1. β-Si3N4(0001) with 6.0 OH and 6.0 NH per nm², reaction O-H* + MoO2Cl2 → O-MoO2Cl* + HCl at a full inhibitor layer of (dimethylamino)trimethylsilane (bound by SiMe3(NMe2) + H* → SiC3H9* + C2H7N; 2.0 per nm²), 1.50 nm² cell, gas at 10 Pa: transition-state theory on HSE06-D3(BJ)//r2SCAN+rVV10 (remark: not checked against measurements; from a constrained structure, not a true saddle; the slab has a lower form; with estimated vibrations) Arrhenius activation energy referenced to the adsorbed state at 400 °C 1.13 eV, log10(k/s⁻¹) from the adsorbed state at 400 °C 3.9, log10 of the fraction of impinging molecules that react at 400 °C -9.9
2. a-SiO₂ (4.1 OH/nm²), reaction O-H* + Ru(C6H6)(chd) → O-Ru(C6H6)(chd·H)* (Ru(C6H6)(chd) = (benzene)(1,3-cyclohexadiene)ruthenium), 1.45 nm² cell, gas at 10 Pa: transition-state theory on r2SCAN+rVV10 (remark: this method missed its lab check on sticking probabilities; a lower path may exist; one patch of a glass that a learned potential made; the slab has a lower form) Arrhenius activation energy referenced to the adsorbed state at 250 °C 0.63 eV, log10(A / s⁻¹) for the reaction from the adsorbed state at 250 °C 12.5, log10(k/s⁻¹) from the adsorbed state at 250 °C 6.4, log10 kr (reverse reaction, kr in s⁻¹) at 250 °C 4.8, log10 of the gross forward rate per site in s⁻¹ at 250 °C, not corrected for the reverse reaction 1.8